Within r²SCAN, Sm3Si6N11 (space group P4bm, tetragonal) (remark: 4f levels left out) is found to have a theoretical bandgap energy of 3.44 eV.

Within r2SCAN+rVV10, BaZnBi2 (space group I4/mmm, tetragonal) is found to have an average volume per atom of 31.7 Å³ per atom.

Within r²SCAN, Gd7ScMo12O48 (space group Cm) is found to have a ΔE_f of -2.68 eV atom⁻¹.

Within r²SCAN, Ra2Ba3Ta4O15 (space group P-3m1, trigonal) is found to have a density ρ of 8.60 g/cm3 and an E_coh per atom of 6.77 eV atom⁻¹.